Calculated properties

Au1 Ca1 Ga1 Mg2 in Fmm2 was studied in r2SCAN, where its computed band gap equals 0.00 eV.

NiGaSi2O6 in R3 was studied in vdW-DF2, where its D(E) averaged from about 0.4 eV below to about 0.4 eV above E_F equals 0.331 states/eV per atom, its spin polarization P close to the Fermi level equals -70.73 % and its maximum spin magnetic moment on a single atom equals 1.280 μB.

Within OFR2, the neutral Ar interstitial (Ar_{i}) in P2 Ru2 Sc1 in I4/mmm (relative to the pure elements, supercell of 25 atoms) (remark: doubtful: it includes the strain energy of another functional's geometry) is found to have an E_f of 8.39 eV.

Within r²SCAN+SOC, Sb replacing Si (Sb_{Si}) in Si3 Zr5 in P-31m (on 1 of 18 sublattice sites) (remark: doubtful: it includes the strain energy of another functional's geometry) is found to have a substitution energy E_sub of 0.33 eV.